DFT results

an unsupported (111) nanosheet comprising 5 cationic layers of m-HfO2 (P21/c) (with 4 NH in place of 4 O per face in a 49 Å² surface unit cell) was studied in PBEsol on r²SCAN+rVV10 geometries (remark: not checked against measurements), where its γ_surf (mean of both faces, relative to the crystal and free NH3 and H2O at 0 K) equals 2.7 J/m2, its energy above the monoclinic bulk (space group P21/c), with NH3 and H2O referenced to the free molecules at 0 K equals 816.3 meV per cation and its surface functionalization energy per O replaced by NH (from the bare film, reactant NH3, byproduct H2O, negative if downhill) equals 0.978 eV.
a free-standing (010) film of 6 cation layers cut from polar orthorhombic (Pca21) ZrO2 (polar axis c, at -1.5% biaxial strain, bare) was studied in LDA on r²SCAN+rVV10 geometries (remark: not checked against measurements), where its γ_surf (mean of both faces, relative to the equally strained crystal) equals 2.0 J/m2, its formation energy from unstrained monoclinic (P21/c) bulk equals 578.9 meV per cation, its relative energy of the identically strained bulk counterpart (unstrained monoclinic P21/c bulk taken as zero) equals 33.2 meV per cation and its abs. face-to-face vacuum-level offset equals 0.00 eV.
Within HSE06 on r²SCAN+rVV10 geometries, a slab model of the tetragonal Hf0.5Zr0.5O2 (110) surface (P42/nmc, free-standing, 4 cation layers) (indexed on a 3.6 × 3.6 × 5.2 Å cell, Hf and Zr in alternate planes, in-plane lattice relaxed, with areas as cut, bare, held to its symmetry) (remark: not checked against measurements; keeps its phase only while its symmetry is held) is found to have a γ_surf (mean of both faces) of 1.9 J/m2, a ΔE_tot w.r.t. the bulk P21/c phase of 918.5 meV per cation and an abs. face-to-face vacuum-level offset of 0.00 eV.